According to TM, Hg<sub>2</sub>OTe in I-42d has a mean atomic volume of 24.8 Å³ per atom. At the PBEsol level, InSb<sub>2</sub>Te in P-1 (under biaxial strain of -1.5% in the (010) plane) shows a mean atomic volume of 28.7 Å³ per atom. According to PBE0, TiRbKF4Cl2 in Cm, no. 8 has a mean atomic volume of 21.4 Å³ per atom. At the rSCAN level, ordered InP<sub>0.75</sub>Sb<sub>0.25</sub> in I-42m shows a calculated direct gap E<sub>g</sub>,dir of 0.557 eV. According to PBEsol, Ta2RhCo in P4/mmm has a basal-plane ρλ of 6.444 10⁻¹⁶ Ω m², a (ρλ)_c of 8.262 10⁻¹⁶ Ω m², a ν<sub>H</sub> of 0.356, a v<sub>L</sub> (polycrystal) of 4.905 km s⁻¹, a polycrystalline transverse sound velocity of 2.322 km s⁻¹ and a Debye temperature from elastic constants of 318.8 K. At the RS-DDH level, K<sub>3</sub>AgBr<sub>3</sub>I in Cm shows a calculated direct gap E<sub>g</sub>,dir of 5.540 eV. At the PET-OMat-S (machine-learned potential) level, Al<sub>4</sub>N<sub>2</sub>PAs in P3m1 (remark: without LO-TO splitting) shows a highest-frequency Γ mode without LO–TO splitting of 699 1/cm. According to WC, TiPt<sub>3</sub> in I4/mmm has a near-Fermi-level density of states (DOS, window half-width ≈ 0.2 eV) of 0.615 states/eV per atom and a mean Fermi speed of 3.392 10⁵ m/s. According to PBEsol+DMFT, MoPt in Pmma (+2.4% shear strain between [010] and [001]) has a calculated band gap of 0.00 eV. At the HSE06 level, Sr<sub>2</sub>CuIn<sub>3</sub> in Cm shows a near-Fermi-level density of states (DOS, window half-width ≈ 0.2 eV) of 0.423 states/eV per atom. According to LDA, GaWCN in P3m1 has a near-Fermi-level density of states (DOS, window half-width ≈ 0.2 eV) of 0.232 states/eV per atom and a mean Fermi speed of 4.493 10⁵ m/s. According to WC, Ca6Ni3Pd2Rh in Immm (remark: doubtful: it includes the strain energy of another functional's geometry) has an enthalpy of mixing ΔH<sub>mix</sub> from the Fm-3m end members Ca<sub>2</sub>NiPd and Ca<sub>2</sub>NiRh of 2.988 meV per atom. According to HSE06, Co3Zn in P-6m2 has a calculated band gap of 0.00 eV. According to PET-OMAD-S (machine-learned potential), Ca<sub>2</sub>HgNBi in P4/mmm has an arithmetic mean of the Voigt and Reuss shear moduli of 27.72 GPa, a Young's modulus (Voigt–Reuss–Hill average) of 72.15 GPa, a stiffness matrix element C11 of 104.8 GPa, a stiffness matrix element C12 of 21.29 GPa, a stiffness matrix element C13 of 54.17 GPa and a stiffness matrix element C33 of 77.28 GPa. According to r2SCAN, Hf<sub>2</sub>TiGeC<sub>4</sub> in P3m1 (remark: without LO-TO splitting) has a highest-frequency Γ mode without LO–TO splitting of 755 1/cm. According to r²SCAN+D3(BJ), SiP in P-3m1 (+1% biaxial strain in the (0001) plane) has a strain energy E<sub>s</sub> of 2.608 meV per atom and an average in-plane stress (tensile positive) of 2.052 GPa.